Q: What does r2SCAN meta-GGA give for a neutral Mg vacancy (site 2 of 2) in rhombohedral ordered Mg0.4Zn0.6S0.2Se0.8 [No. 160] (40 atoms per supercell)?
A: The total spin moment ms of the cell is 1.987 μB and the largest atomic spin magnetic moment is 0.318 μB.

Q: What does DFT (PBEsol) give for neutral interstitial O in cubic Pb2K2O3 [No. 199] (28-atom supercell, referenced to the pure elements)?
A: The defect formation enthalpy ΔHf is -0.23 eV.

Task: estimate the r2SCAN meta-GGA result for the (100) surface of SrRh2Ga2 [P4/nmm] (4.3 Å film).
Answer: calculated energy band gap 0.00 eV

Task: estimate the HSE06 hybrid DFT result for a neutral Cd vacancy in tetragonal HgCdMgTe3 [No. 115] (24-atom supercell, referenced to the pure elements) (remark: doubtful: it includes the strain energy of another functional's geometry).
Answer: defect formation enthalpy ΔHf 3.48 eV

Task: estimate the vdW-DF-cx result for a substitutional Mg impurity at the Ti site (site 1 of 3) in tetragonal Cu3CoTi4 [No. 99] (on 1 of 16 sublattice sites) (remark: doubtful: it includes the strain energy of another functional's geometry).
Answer: substitutional energy 1.78 eV

Task: estimate the r2SCAN-L result for triclinic ordered Mg0.8Zn0.2S0.2Te0.4Se0.4 [No. 1].
Answer: E_onset (α = 10 μm⁻¹) 3.618 eV, reflectance at 589 nm 18.18 %, refractive index at 589 nm 2.487, 589 nm extinction coefficient 0.000, refractive index at 193 nm 2.092 and 193 nm extinction coefficient 1.920

Q: What does r2SCAN-L give for a substitutional Li impurity at the Cd site in tetragonal ordered Mg0.4Cd0.2Zn0.4O [No. 119] (on 1 of 5 sublattice sites) (remark: doubtful: the moment doesn't fit the electron count, so bands are partly filled on this k-mesh)?
A: The total spin moment ms of the cell is 0.553 μB and the largest atomic spin magnetic moment is 0.059 μB.

Task: estimate the DFT-LDA result for rhombohedral TlLaSSe(11-20) surface [No. 160] (film 10.7 angstroms in thickness).
Answer: calculated lowest direct band-gap energy E_dir 1.608 eV